Calculated properties

r2SCAN + transition-state theory predicts that H at an interstitial site in amorphous In-Ge oxide (In:Ge = 5:1 at. ratio) (averaged over sites) (remark: a learned potential made the glass; not checked against measurements; in r2SCAN it would probably ionise first at some sites) has a log10 of the lowest-barrier hop's rate per second (charge -1, H moves among the metals, at 100 °C) of 3.3, a log10 of the lowest-barrier hop's rate per second (charge -1, H moves among the metals, at 250 °C) of 6.1 and a log10 of the lowest-barrier hop's rate per second (charge -1, H moves among the metals, at 400 °C) of 7.7.
HSE06-D3//r2SCAN+rVV10 gives Si$_{2}$H$_{6}$ on a fluorinated rutile TiO$_{2}$(110) slab with 5.2 terminal and 5.2 bridging F per square nanometre (not dissociated, surface concentration 0.87E14 cm-2) (remark: not checked against measurements; depends on the slab's thickness; the surface is metastable, as it has a lower form; at best metastable, as a reacted form is lower in r2SCAN+rVV10) an adsorption energy (negative if bound) of -0.40 eV.
ωB97M-V/SMD//B3LYP-D4 with no outer waters predicts that the aqueous conversion of [Sc(H3SiO4)2(H2O)4]⁺ (octahedral, singlet, ligand bound by 2 O, protonated at O ×6) to [Sc(H3SiO4)2(H2O)5]⁺ (pentagonal bipyramidal, singlet, ligand bound by 2 O, protonated at O ×6) (balanced by liquid water; ligand, in any protonation state: silicate) (remark: not checked against measurements) has a standard Gibbs energy change at 25 °C of 17.5 kJ/mol.
LAK on r2SCAN geometries predicts that an In atom (with a share of the trapped electrons; neighbours O at 2.15, 2.21, 2.28 and 2.58 Å; nearest metal In at 2.79 Å; 4.69 Å from the defect) at interstitial H (charge -1; as a hydroxyl; nearest metals Ga at 2.4 Å, In at 2.8 Å, In at 3.0 Å, In at 3.2 Å and Ga at 3.2 Å) in amorphous phase of In-Ga-Zn-O with 3:2:1 cation stoichiometry (remark: such values missed their lab check, which had only other elements; a learned potential made the glass; it may ionize in a larger cell; metals trap two of the electrons, and in HSE06 such forms are almost never as stable as charge +1; includes a lasting rearrangement of the glass) has a quadrupole coupling C_Q of ¹¹⁵In of -184 MHz and a field-gradient asymmetry η of 0.80.
RPBE on r2SCAN geometries gives vacancy-mediated migration of rhodium in Ta (Im$\bar{3}$m) (substituting for Ta, as a complex with a vacant Ta site) (remark: not checked against measurements) a migration barrier (in all three dimensions) of 1.60 eV, a top of the highest hop in which the guest moves (above the lowest guest-vacancy pair) of 1.60 eV and a solute-vacancy binding energy (positive if they attract) of 0.29 eV.
LAK on r2SCAN geometries predicts that an O atom (bonded to 3 In at 2.00 to 2.12 Å) in amorphous oxide of In and Zn in the atomic ratio 5:1 (defect-free, melt-quenched sample 5) (remark: such values missed their lab check; a learned potential made the glass) has a quadrupole coupling C_Q of ¹⁷O of 4.90 MHz.
PBEsol + harmonic transition-state theory on rescaled r2SCAN geometries and vibrations predicts that interstitial oxygen (O$_{\mathrm{i}}$) diffusion in TaSi$_{2}$ (P6$_{2}$22) (highest-D direction, (001) in-plane) (remark: not checked against measurements; reaching this path from the most stable site may cost more) has a log10 of the diffusivity in m²/s (100 °C) of -13.2, a log10 of the diffusivity in m²/s (400 °C) of -10.2, a log10 of the diffusivity in m²/s (800 °C) of -8.9, an activation energy of diffusion (Arrhenius slope at 400 °C) of 0.49 eV and a log10 of the diffusion prefactor D0 in m²/s (400 °C) of -6.6.
LAK on r2SCAN geometries gives an In atom (bonded to 5 O; 2.98 Å from the defect) at interstitial H (charge -1; as a hydroxyl; nearest metals In at 2.6 Å, In at 2.7 Å, Ga at 2.7 Å, In at 2.8 Å and In at 3.0 Å) in amorphous phase of In-Ga-Zn-O with 2:1:2 cation stoichiometry (remark: such values missed their lab check, which had only other elements; a learned potential made the glass; it may ionize in a larger cell; metals trap two of the electrons, and in HSE06 such forms are almost never as stable as charge +1; includes a lasting rearrangement of the glass) a quadrupole coupling C_Q of ¹¹⁵In of -164 MHz.
rev-vdW-DF2//r2SCAN+rVV10 gives the removal of one surface atom as IrH(g) on clean Ir(111) surface after uptake of 11.8 H atoms/nm² (lateral cell area of 0.76 nm²) (remark: not checked against measurements; an upper bound) a removal energy (at the easiest site found, with any ligands taken from the surface) of 8.09 eV.
RPBE//r2SCAN+rVV10 predicts that the reaction O-H* + O-Al(acac)2* → (O)2Al(acac)* + Hacac (later ligand exchange; following O-H* + Al(acac)3 → O-Al(acac)2* + Hacac; the grafted Al is bonded to one O and two OH of the surface) on hydroxylated α-Al$_{2}$O$_{3}$(0001) surface bearing 15.3 bridging OH per nm² (periodic cell with a 1.37 nm² cross section) (remark: not checked against measurements) has a reaction energy (to the separated products) of 0.30 eV, a reaction energy (to the separated products, at the best site found) of -0.13 eV, a reaction energy (to the adsorbed products, before desorption) of 0.71 eV and a desorption energy of the gaseous product of -0.41 eV.
rev-vdW-DF2 predicts that the reaction Si2H6* → SiH3SiH2* + H* on Rh(211) precovered with 5.6 Cl per nm² (1.07 nm² cell) (remark: this method missed its lab check on clean surfaces' barriers; an adsorbed state may be short-lived; only a state on top of the layer, and a chemisorbed one may have been missed; it may split as it lands; the saddle has no imaginary mode on a rigid slab; the saddle is mainly another motion than the bond's breaking) has an activation barrier from the adsorbed reactant of 0.09 eV.
r2SCAN on HSE06 geometries gives an yttrium-for-lanthanum substitution (Y$_{\mathrm{La}}$) in hexagonal La$_{2}$O$_{3}$ (P$\bar{3}$m1) (charge -1, spin 1/2, about Cs symmetry, nucleus: La with 7 O at 2.31 to 2.76 Å, 3.95 Å from the atom with the most spin, mean of 2 alike) (remark: hardly checked against measurements for such a metal; the defect's images may have set the spin's place; the orbital term is left out, and may be large; the isotropic part lacks core polarization) an isotropic ¹³⁹La hyperfine coupling a of 13.8 MHz and an axial ¹³⁹La hyperfine coupling b (A∥ = a + 2b) of 0.24 MHz.